First-principles data

Formula, Symmetry, Method, Volume [Å³ per atom]
ZnHfTeO6, No. 150, r2SCANh, 11.7
K2MnF6, P-3m1, r²SCAN, 13.9
Cs3Sr2Cl7, I4/mmm, HSE06, 38.7
Fe2ReO6, No. 136, r²SCAN, 10.5